Computed values

Formula, Symmetry, System, Theory, Remark, Segregation energy per Mg atom from the bulk to the relaxed fracture surface (negative for an embrittler) [eV], "Relaxed (W_sep − W_sep,pure)/W_sep,pure [%]", Ideal work of separation to form two relaxed surfaces [J m-2]
AlN, "P6₃mc, hexagonal", "cleavage along a (101̄0) plane doped with Mg at Al sites, hexagonal wurtzite, magnesium sheet concentration 1.62 atoms per nm² or 1 for every 4 primitive 2D cells, uncharged cell, split between atomic planes spaced 1.79 Å, each surface exposing both Al and N", PBEsol on rescaled r2SCAN geometries, not checked against measurements; may depend on the slab's thickness, -1.60, -8.8, 4.28